Formula, Symmetry, System, Method, Remark, Result
SrMnIrGe2, I-4m2, -, DFT-r2SCAN, -, mean Bader atomic volume of strontium 17.7 Å³; mean Bader atomic volume of manganese 13.1 Å³; mean Bader atomic volume of iridium 23.9 Å³; mean Bader atomic volume of germanium 20.6 Å³
Y4Mg3Ni, P4/mmm, -, DFT-r2SCAN, -, plasma energy ħω_p 3.44 eV; square root of the mean-square Fermi velocity 3.81 ×10⁵ m/s; interconnect figure of merit ρλ 17.4 ×10⁻¹⁶ Ω m²; lowest free-carrier plasma energy 3.39 eV; largest intraband plasma frequency 3.47 eV; ρλ along the most favorable axis 17.2 ×10⁻¹⁶ Ω m²
ZrWGe, Pnma, -, DFT-r2SCAN, -, shortest W–Ge bond length 2.59 Å; shortest Zr–Ge bond length 2.76 Å
KNb13O33, C2/m, -, DFT-HSE06, -, calculated Eg 3.22 eV
orthorhombic Sr₄Pd₃Pt, Pmm2, -, DFT-r2SCAN, -, plasma energy ħω_p 1.67 eV; square root of the mean-square Fermi velocity 3.61 ×10⁵ m/s; interconnect figure of merit ρλ 75.6 ×10⁻¹⁶ Ω m²; lowest free-carrier plasma energy 1.38 eV; largest intraband plasma frequency 2.00 eV; ρλ along the most favorable axis 51.4 ×10⁻¹⁶ Ω m²
tetragonal Heusler Rh₂CoSb, -, -, DFT-r2SCAN, -, formation energy -0.24 eV per atom
hexagonal TiCuSn, P6₃/mmc, -, DFT-r2SCAN, -, average net Bader charge per Ti atom 1.14 e; average net Bader charge per Cu atom -0.53 e; average net Bader charge per Sn atom -0.61 e
Na2MnAlS4, I-4, -, DFT-r2SCAN, -, me* (∥ ab) 21 m_e; electron effective mass along c 13 m_e
MgIr2Ga3, Cmmm, -, DFT-r2SCAN, -, plasma energy ħω_p 6.09 eV; square root of the mean-square Fermi velocity 9.91 ×10⁵ m/s; interconnect figure of merit ρλ 13.8 ×10⁻¹⁶ Ω m²; lowest free-carrier plasma energy 5.48 eV; largest intraband plasma frequency 6.90 eV; ρλ along the most favorable axis 12.6 ×10⁻¹⁶ Ω m²
tetragonal CaMg₄Sn₅, P4/mmm, 119Sn Mössbauer effect, DFT-r2SCAN, -, average Mössbauer isomer shift (IS) referenced to CaSnO₃ or SnO₂ 2.47 mm/s
BaCuSb, I41md, -, r2SCAN+rVV10, -, energy above the ground-state hull 40 meV per atom; cohesion energy 3.85 eV per atom; crystallographic density Dx 6.27 g cm⁻³; formation energy per atom including spin-orbit coupling -0.798 eV per atom
tetragonal Ti₃Co₂Pd, P4/mmm, -, DFT-r2SCAN, -, Pd quadrupolar coupling magnitude 28.3 MHz; highest-frequency Pd NQR line 8.50 MHz
rhombohedral NiGa₂SnO₆, R3, -, r2SCAN+U, -, maximum sphere-projected spin moment 1.71 μB
rhombohedral antimony, R3̄m, -, r2SCAN+rVV10, -, density of states at the Fermi level 0.074 per eV per atom
monoclinic Tl₂PuGeTe₄, P2/m, -, r2SCAN+rVV10, -, partial DOS of Tl 6s states at EF per eV and Tl atom 0.021; partial DOS of Tl 6p states at EF per eV and Tl atom 0.014; partial DOS of Pu 6d states at EF per eV and Pu atom 0.020; partial DOS of Pu 5f states at EF per eV and Pu atom 0.64; partial DOS of Ge 4s states at EF per eV and Ge atom 0.028; partial DOS of Ge 4p states at EF per eV and Ge atom 0.008
BaCuTeF, P4/nmm, -, DFT-r2SCAN, -, average net Bader charge per Ba atom 1.56 e; average net Bader charge per Cu atom 0.22 e; average net Bader charge per Te atom -0.92 e; average net Bader charge per F atom -0.86 e
Tl3Mn2PdCl9, P-3m1, -, r2SCAN+U+rVV10 shifted to the HSE06 gap, -, long-wavelength refractive index 2.14; electronic part of the relative permittivity (εel) 4.58; real part of the complex refractive index at 589 nm 2.33; static electronic birefringence 0.019; birefringence value (Δn) at λ = 589 nm 0.072; photon energy at which the direct absorption coefficient reaches 1 μm⁻¹ 2.40 eV
monoclinic In₃TiCl₆, P2₁/c, -, r2SCAN+U+rVV10, -, magnetization M 0.10 μ_B/atom
NaLa2PaSe6, R3, -, r2SCAN+rVV10, -, electron effective mass mn* (density of states) 21 m_e; effective density of states at the conduction band edge at 300 K 2.3e+21 cm^-3; energy difference between the first and second conduction bands 0.18 eV; hole eff. mass 5.9 m_e; density-of-states mass md* for holes 13 m_e; NV (300 K) 1.2e+21 cm^-3
monoclinic LaMg₃Rh, P2₁/m, -, DFT-r2SCAN, -, real part of the dielectric function at 633 nm -8.5; imaginary part of the dielectric constant at a wavelength of 633 nm 18
cubic GeV₄Se₄S₄, F4̄3m, -, r2SCAN shifted to the HSE06 gap, -, direct contribution to the absorption coefficient at 589 nm 23 per μm; limiting efficiency of a 0.5-micrometre-thick solar cell based on the direct absorption spectrum 23.9 %
orthorhombic barium tetrafluoroberyllate, Pnma, -, DFT-r2SCAN, -, Be quadrupolar coupling magnitude 0.161 MHz; highest-frequency Be NQR line 0.083 MHz
orthorhombic AgSe₂, Pnnm, -, DFT-r2SCAN, "metallic, and in good metals electrons carry most of the heat", Wiedemann–Franz estimate of κe at T = 300 K 21 W m-1 K-1; B/G ratio 3.49; speed of longitudinal sound waves 3.54 km s⁻¹; sound velocity vT (shear mode) 1.61 km s⁻¹; mean sound velocity vm 1.82 km s⁻¹; θD 189 K; minimum lattice thermal conductivity 0.46 W m-1 K-1
MnScInSe3, Cmcm, -, r2SCAN with spin–orbit coupling, -, magnetocrystalline anisotropy constant 0.15 MJ/m³; anisotropy energy E_ani 0.14 meV per magnetic atom
monoclinic AcNBr, C2/m, -, r2SCAN+rVV10, -, EFG Vzz (Br) 2.71 ×10²¹ V/m²; (Vxx − Vyy)/Vzz at the Br site 0.79; Br quadrupolar coupling magnitude 20.3 MHz; highest-frequency Br NQR line 11.1 MHz
trigonal RbPdScCl₆, P312, -, r2SCAN+rVV10, -, energy above the ground-state hull 62 meV per atom; cohesion energy 3.77 eV per atom; crystallographic density Dx 2.84 g cm⁻³
monoclinic Cs₂Be₂AsP, Cm, -, r2SCAN+rVV10, -, effective hole mass parallel to b 0.16 m_e; hole effective mass at 11° from the c* axis 19 m_e
rhombohedral CmTlPo₂, R3̄m, -, r2SCAN+rVV10, -, atomic volume 37.2 Å³ per atom
orthorhombic CaGeSe₂, Pmc2₁, -, r2SCAN shifted to the HSE06 gap, -, calculated onset–gap separation (E_onset − E_gap) 0.05 eV; photon energy at which the direct absorption coefficient reaches 10 μm⁻¹ 1.56 eV; direct contribution to the absorption coefficient at 589 nm 20 per μm; limiting efficiency of a 0.5-micrometre-thick solar cell based on the direct absorption spectrum 29.3 %
tetragonal BiSc₄Te₃, I4/mmm, -, r2SCAN+rVV10, -, density of states at the Fermi level 0.62 per eV per atom
monoclinic Cr₂Ni₆Pt, C2/m, -, DFT-r2SCAN, -, calculated Eg (with SOC) 0.00 eV
monoclinic Li₃Y₂NpSe₆, C2/m, -, DFT-r2SCAN, -, atomic volume 23.7 Å³ per atom